r2SCAN run on Ge3Si5 (space group P3m1, no. 156), substitutional P impurity at the Si site (site 1 of 5), doped at 1 in 20, biaxially strained by -3% in the (0001) plane (remark: doubtful: it includes the strain energy of another functional's geometry) finished: substitution energy = 0.4 eV
PBE run on BiSbSeTe2, substitutional I impurity at the Te site (site 2 of 4) in a sheet, 1 out of 8 finished: substitution energy = 0.2 eV
MS2 run on HfSiO4 (hafnium orthosilicate) (space group F-43m, no. 216), substitutional B impurity at the Si site, 1 out of 4 (remark: doubtful: it includes the strain energy of another functional's geometry) finished: substitution energy = 4.3 eV
LDA run on InGaSe2 (space group P3m1), Fe substituting for Ga (site 1 of 2), 1 in 8 (remark: doubtful: it includes the strain energy of another functional's geometry) finished: substitution energy = 2.2 eV
PBE+D3(BJ) run on GaIn3TeSe3 (space group P3m1, no. 156), substitutional S impurity at the Se site (site 3 of 3), 1 out of 12 finished: substitution energy = -0.2 eV
PBEsol run on ZnMg5O6 (space group C2/m, no. 12), substitutional In impurity at the Mg site (site 3 of 3), 1 out of 10 finished: substitution energy = 5.1 eV
PET-OMAD-S (machine-learned potential) run on PtZrSi2 (space group Pmn21, no. 31), substitutional Cu impurity at the Pt site, 1 out of 8 finished: substitution energy = 1.4 eV
PBE run on Ga6AsN5 (space group P31m, no. 157), substitutional Ge impurity at the Ga site (site 2 of 3), 1 out of 18 finished: substitution energy = 1.8 eV
PBE run on body-centered cubic tantalum metal, substitutional Zr atom, 1 out of 32 (remark: doubtful: it includes the strain energy of another functional's geometry) finished: substitution energy = 0.6 eV
PBEsol run on TiHf4C5 (space group C2/m, no. 12), substitutional Nb impurity at the Hf site (site 2 of 2), 1 out of 12 finished: substitution energy = 0.4 eV
AM05 run on ZrSSe (space group Imma, no. 74), substitutional Te impurity at the Se site, 1 out of 8 (remark: doubtful: it includes the strain energy of another functional's geometry) finished: substitution energy = 0.9 eV
r2SCAN run on PtBaSi3 (space group I4mm, no. 107), substitutional Ir impurity at the Pt site, 1 out of 5 (remark: doubtful: it includes the strain energy of another functional's geometry) finished: substitution energy = 0.3 eV
PBEsol run on In2AsP (space group P3m1, no. 156), substitutional Cd impurity at the In site (next to 1 As and 3 P), 1 out of 18 finished: substitution energy = 0.7 eV
LDA run on SbNbS4 (space group P3m1, no. 156), substitutional Zr impurity at the Nb site, 1 out of 4 (remark: doubtful: it includes the strain energy of another functional's geometry) finished: substitution energy = -1.7 eV
PBEsol run on Mg3NH3 (space group Pm-3m, no. 221), substitutional Cu impurity at the Mg site, 1 out of 12 finished: substitution energy = 2.8 eV
PBE+D3(BJ) run on SnNbS4 (space group P-3m1, no. 164), substitutional Ga impurity at the Sn site, 1 out of 4 finished: substitution energy = 0.1 eV
SevenNet-0 (machine-learned potential) run on ScLuSi2O7 (space group C2, no. 5), substitutional N impurity at the O site (site 3 of 4), 1 out of 21 finished: substitution energy = 5.1 eV
PET-OMat-S (machine-learned potential) run on Sn7Si (space group P-43m), C substituting for Si, 1 in 4 finished: substitution energy = 2.6 eV
PET-OMat-S (machine-learned potential) run on AlBN2 (space group P3m1, no. 156), substitutional Sc impurity at the Al site (site 1 of 2), (0001) biaxial strain ε∥ = -2% (ordered-cell indexing), 1 of 8 sublattice sites finished: substitution energy = 1.9 eV
PET-OMAD-S (machine-learned potential) run on damiaoite (In2Pt), substitutional Sn impurity at the In site, 1 out of 16 finished: substitution energy = -0.2 eV
rev-vdW-DF2 run on HgCd2Te3 (space group Pm, no. 6), substitutional In impurity at the Cd site (site 4 of 4), 1 out of 8 (remark: doubtful: it includes the strain energy of another functional's geometry) finished: substitution energy = 0.6 eV
LDA run on Na2NBr (space group P-6m2, no. 187), substitutional C impurity at the N site, 1 out of 8 (remark: doubtful: it includes the strain energy of another functional's geometry) finished: substitution energy = 0.9 eV
PBE run on TaSiC2 (space group P63mc), P substituting for C (next to 3 Si and 1 Ta), 1 in 16 finished: substitution energy = 0.0 eV
LDA run on Pb4SSeTe2 (space group R3m, no. 160), substitutional As impurity at the S site, 1 out of 4 (remark: doubtful) finished: substitution energy = 1.5 eV